| Crystal | Space group | Method | Average DOS within approximately ±0.2 eV of the Fermi level [states/eV per atom] |
|---|---|---|---|
| Pd₃Bi | Pmmn | r²SCAN+rVV10 | 0.476 |